First-principles data

Si dangling bond with two Si and one O back bonds near the interface of Si(001) with an Al2O3/SiO2 stack, 0.5 Å into the Si from interface 1, the upper (001) face of Si against SiO2, total charge 0, reaction: Si• + H2 → Si-H + H by r2SCAN (remark: one path at one site in one model; the released atom ends up bonded, not free; the same calculation in HSE06 missed its lab check) → energy of the initial state relative to the neutral dangling bond alone and H2 in the gas 0.19 eV, energy of the transition state relative to the neutral dangling bond alone and H2 in the gas 1.02 eV, energy of the final state relative to the neutral dangling bond alone and H2 in the gas 0.25 eV
trivalent silicon defect bonded to two Si atoms and one O atom near the interface of Al-doped HfO2/SiO2 on Si(001), 0.4 Å into the Si from interface 4, the lower (001) face of Si against SiO2, total charge 0, reaction: Si• + H2 → Si-H + H by HISS (remark: one path at one site in one model; the released atom ends up bonded, not free; an end point may not be fully relaxed; the path dips below its start; the reactants have a lower arrangement; the same calculation in HSE06 missed its lab check) → energy of the initial state relative to the neutral dangling bond alone and H2 in the gas 0.22 eV